Simulation summary

formula & symmetry & system & theory & remark & hole mass m$_h$ along the lowest-mass direction with the HSE06 hybrid functional [mₑ] & HSE06-calculated hole mass m$_h$ along the highest-mass direction [mₑ] & assured hole density-of-states effective mass (HSE06) [mₑ] & hole Fermi surface complexity factor (HSE06) & assured hole complexity factor calculated with the HSE06 hybrid functional & smallest HSE06 direct gap between the top two valence bands near the band edge [eV] \\
\hline
ordered Mg$_{0.25}$Zn$_{0.75}$Se & P$\bar{4}$3m & carriers: holes & hybrid DFT (HSE06) & - & 0.77 & 0.77 & 1.20 & 1.9 & 1.9 & 0.00 \\
Ga$_3$PSe$_3$ & C222$_1$ & carriers: holes & hybrid DFT (HSE06) & - & 0.55 & 0.83 & 0.56 & 0.8 & 0.8 & 0.11 \\
Cu$_2$MgSiSe$_3$S & Pmn2$_1$ & carriers: holes & hybrid DFT (HSE06) & - & 0.44 & 2.13 & 0.90 & 1.1 & 0.9 & 0.17 \\
CuBeAl$_2$GeAs$_3$S$_2$ & C222 & carriers: holes & hybrid DFT (HSE06) & - & 0.53 & 1.21 & 0.59 & 0.8 & 0.8 & 0.08 \\
AgBeAlSe$_3$ & P2$_1$ & carriers: holes & hybrid DFT (HSE06) & - & 0.83 & 2.01 & 0.95 & 1.0 & 0.9 & 0.05 \\
ordered In$_{0.5}$Al$_{0.5}$S & C2/c & carriers: holes & hybrid DFT (HSE06) & - & 0.43 & 3.04 & 1.21 & 1.5 & 1.5 & 0.25 \\
Ag$_2$BeSiS$_4$ & Pc & carriers: holes & hybrid DFT (HSE06) & - & 0.97 & 2.70 & 1.64 & 2.9 & 1.5 & 0.02 \\
rock-salt CaS & Fm-3m & carriers: holes & hybrid DFT (HSE06) & - & 0.85 & 0.85 & 1.19 & 1.7 & 1.7 & 0.00 \\
Ca2BiBr & I41/amd & carriers: holes & hybrid DFT (HSE06) & - & 0.28 & 1.42 & 0.68 & 1.3 & 1.2 & 0.09 \\
KV$_2$Mo$_2$O$_8$(AsO$_4$) & P$\bar{1}$ & carriers: holes & hybrid DFT (HSE06) & without spin-orbit coupling & 6.37 & 36.83 & 8.29 & 1.2 & 1.1 & 0.00 \\
Ag4SnGe3P4H12I8Br4 & P1 & carriers: holes & hybrid DFT (HSE06) & - & 0.33 & 1.32 & 0.57 & 1.1 & 1.1 & 0.39 \\
MgCu$_2$SiTe$_4$ & Pc, no. 7 & carriers: holes & hybrid DFT (HSE06) & - & 0.28 & 0.99 & 0.44 & 0.9 & 0.9 & 0.07 \\